## zirconium nitride [Fm-3m], Os in an interstitial position
PBEsol on r2SCAN geometries results
remark: not checked against measurements; it pushes an atom of N off its site
E<sub>sol</sub>(Os) vs. bulk Os: 10.12 eV

## AlTi<sub>2</sub>C [P6<sub>3</sub>/mmc], Na-for-Ti substitution
RPBE on r2SCAN geometries results
remark: not checked against measurements; a structure wasn't relaxed in its final electronic state
Na impurity formation energy, referenced to bulk Na and bulk Ti: 4.40 eV

## borosilicate glass with four B to 15 Si (modelled as Si30B8O72), one NH3 molecule, at one cell's lowest site, centred 2.13 Å from the nearest atom of the undisturbed glass, closest contact N to B 1.64 Å
PBE0-D3(BJ) on r2SCAN+rVV10 geometries results
remark: not checked against measurements; the glass is a bond-switching model
solution energy (relative to the free gas, negative if bound): -1.06 eV

## iridium monosilicide [Pnma], Sb in an interstitial position
r²SCAN results
remark: not checked against measurements; it pushes an atom of Si off its site
E<sub>sol</sub>(Sb) vs. bulk Sb: 2.90 eV